{"formula": "BaFI", "sg": "P-6m2", "xc": "GGA-PBEsol", "minimum optical phonon frequency ω_min at the Γ point (imaginary modes negative) [cm-1]": 73.53, "orientation-averaged phonon thermal conductivity at 300 K [W/(m K)]": 2.366, "in-plane (⊥ c) lattice thermal conductivity at 300 K [W/(m K)]": 2.632, "c-axis lattice thermal conductivity at 300 K [W/(m K)]": 1.834, "lattice thermal conductivity (κxx + κyy + κzz)/3 at 300 K with one isotope per element [W/(m K)]": 2.371}
{"formula": "ZrCoPtZn", "sg": "F-43m", "case": "on the lattice of ZrCoNiZn", "xc": "MACE-MPA-0 (machine-learned potential)", "minimum optical phonon frequency ω_min at the Γ point (imaginary modes negative) [cm-1]": 170.3}
{"formula": "ScAlO3", "sg": "Pmn21", "xc": "GGA-PBEsol", "minimum optical phonon frequency ω_min at the Γ point (imaginary modes negative) [cm-1]": -69.44, "average high-frequency dielectric constant": 2.853, "n_avg (long-wavelength limit, mean over directions)": 1.689}
{"formula": "RuRh2Pt", "sg": "I-4m2", "xc": "SevenNet-l3i5 (machine-learned potential)", "minimum optical phonon frequency ω_min at the Γ point (imaginary modes negative) [cm-1]": 115.5}